Calculated properties

Calculations on Va_{P} in zinc blende indium phosphide [#216] (N↑ − N↓ equivalent to 0 μB at q = +3 and 1 μB at q = +2) with r2SCAN (remark: one charge is never the lowest (negative U); this method missed its lab check) yield a transition level above valence band (+3/+2) of 0.12 eV and a transition level below conduction band (+3/+2) of 0.91 eV. Calculations on In- and Ta-codoped o-Hf0.5Zr0.5O2 (Pca2₁), In at 12.5% and Ta at 12.5% of the cation sublattice (fully relaxed (zero stress), one Hf12Zr12In4Ta4O64 SQS realization, single ferroelectric domain, Voigt axes 1 ∥ long lattice vector and 3 ∥ P counted from fluorite) with LDA (remark: not checked against measurements) yield a piezoelectric constant e33 of -1.73 C/m², a piezoelectric constant e31 of -1.82 C/m², a piezoelectric constant e32 of -1.52 C/m², a piezoelectric constant e15 of -0.24 C/m² and a piezoelectric constant e24 of 0.69 C/m².